Calculated properties

When initially bare Mo(100), after adsorbing 15.2 Cl per nm² (0.79 nm² cell) is calculated with RPBE//r2SCAN+rVV10 (remark: a rebuilt layer, which a real surface needn't reach; r2SCAN+rVV10 missed its lab check on level shifts; r2SCAN+rVV10's magnetism here may be an artefact), the E_vac − EF is 5.44 eV and the modification-induced work function change, ΔΦ is 1.53 eV.
We ran RPBE on rescaled r2SCAN geometries on a freestanding [0001]-oriented nanowire, 0.49 nm in diameter, of hexagonal Ru [#194] (6 atoms per repeat) (remark: this method missed its lab check on elements' work functions) and found that its electron work function is 4.35 eV.
When initially bare Cu(100), after adsorbing 23.7 O per nm² (1.01 nm² cell) is calculated with RPBE//r2SCAN+rVV10 (remark: a rebuilt layer, which a real surface needn't reach; its electronic state is in doubt; r2SCAN+rVV10 missed its lab check on level shifts; r2SCAN+rVV10's magnetism here may be an artefact), the E_vac − EF is 5.38 eV and the modification-induced work function change, ΔΦ is 1.04 eV.
When a free-standing 1.32 nm diameter [010] nanowire of TiSi2 [Fddd] (with a the shortest axis and c the longest, 81 atoms per repeat, as Ti27Si54) is calculated with PBEsol on rescaled r2SCAN geometries (remark: this method missed its lab check on elements' work functions; partly reconstructed from the ideal cut), the electron work function is 4.09 eV.
We ran rev-vdW-DF2 on an adlayer of hfac on Ir(211) (1.82 nm² cell, hfac: hexafluoroacetylacetonate) (remark: a forced packing, past saturation) and found that its work function of the adsorbate-covered surface at 3.3 per nm² is 6.43 eV, its Δq_Bader per adsorbate (mean, negative for electron gain) at 3.3 nm⁻² is -0.58 e, its work function of the adsorbate-covered surface at 3.8 per nm² is 7.13 eV and its Δq_Bader per adsorbate (mean, negative for electron gain) at 3.8 nm⁻² is -0.60 e.
We ran PBEsol on rescaled r2SCAN geometries on a freestanding (111) thin film (t = 1.1 nm) of cubic Rh [#225] (5 atomic layers, with 8 F atoms/nm² adsorbed in an ordered layer on the top face) (remark: this method missed its lab check on elements' work functions) and found that its average work function of the top and bottom surfaces is 5.95 eV.
We ran r2SCAN+rVV10 on Al(111) slab, initially bare, with H surface coverage of 10.9 atoms per square nanometre (0.83 nm² cell) (remark: a rebuilt layer, which a real surface needn't reach; this method missed its lab check on level shifts) and found that its E_vac − EF is 4.23 eV and its modification-induced work function change, ΔΦ is 0.04 eV.
We ran PBEsol on rescaled r2SCAN geometries on a free-standing 2.95 nm thick (110) film of RuAl [Pm-3m] (14 atomic layers) (remark: this method missed its lab check on elements' work functions) and found that its electron work function is 4.82 eV.